DFT results

[r2SCAN] HfNb3Mn4Fe2Si2 in No. 8: mean energy of a set of vacancies = 2.76 eV
[HSE06] Sc2Sn5O13 in No. 2: volume = 12.1 Å³/atom
[r2SCAN] Sc4V6C9 in No. 8, (10-2) slab: surface energy = 1.47 J/m2
[HSE06] CaCdIn4Se4S4 in No. 216: computed band gap = 1.66 eV
[HSE06+D3] Cs7AsS2 in No. 71: volume = 41.4 Å³/atom
[r2SCAN+rVV10] Ca3SbTe in No. 156: volume = 33.2 Å³/atom
[r2SCAN] Sc15HfIrSi15O56 in No. 5: magnetic moment = 0.00 μB/atom
[HSE06] K2Ba3O4 in R-3m: computed band gap = 3.55 eV
[r2SCAN+rVV10] V2F9 in No. 14: formation energy = -3.02 eV/atom
[r2SCAN] LiZnN in No. 62: bulk modulus = 121 GPa
[r2SCANh] Lu15MgTi7SbO40 in No. 1: volume = 13.8 Å³/atom
[r2SCAN+rVV10] CrNb4V2SiO20 in No. 81: density = 4.14 g/cm³, energy above competing phases = 4 meV/atom, cohesive energy = 6.33 eV/atom
[RPBE] CuInS2 in Cm, (010) surface (remark: on (010), next to In and S): energy of H2's fragments side by side in RPBE = 0.19 eV
[r2SCAN] Sr2Ca7N6 in Cm, (010) surface: surface energy = 1.02 J/m2
[the study of adsorption in HSE06 (starting from r2SCAN's structures)] Ba4CrGeS8 in No. 26, (010) slab, slab: large: adsorption energy of H by HSE06 = 0.28 eV
[r2SCAN] Sc2Os in No. 140: formation energy = -0.37 eV/atom
[r2SCAN+rVV10] HgRh2Se4 in No. 227: shear modulus = 29 GPa, Young's modulus = 79 GPa
[PBEsol] Pt2ZrAl in No. 194: formation energy = -1.15 eV/atom
[HSE06] DyTaO4 in P2/c (remark: 4f levels left out): computed least direct gap = 6.12 eV
[PBEsol] Ba2Sc8ZrPd8Sb9S2 in No. 119: volume = 22.5 Å³/atom
[r2SCAN, with faces that a learned potential relaxed and DFT didn't] BaLaPt4 in No. 216, face: (1 0 0): formation energy of a 5 nm particle, from slabs that a learned potential relaxed and DFT didn't = -0.754 eV per atom
[r2SCAN] Pt4Si7 in R-3m: resistivity times mean free path = 22.0 10⁻¹⁶ Ω m², resistivity times mean free path, along the best axis = 16.7 10⁻¹⁶ Ω m², resistivity times mean free path, along the worst axis = 60.2 10⁻¹⁶ Ω m², spin polarisation of the current, negative for the minority spin = 0.00 %
[r2SCAN] Rb2PtH4 in No. 136, (100) slab: surface energy = 0.22 J/m2
[G₀W₀@r2SCAN (with r2SCAN's spin-orbit coupling added)] chalcopyrite CdSiAs2: computed least direct gap by G0W0 with spin-orbit coupling = 1.53 eV, computed excess of the least direct gap over the band gap by G0W0 with spin-orbit coupling = 0.00 eV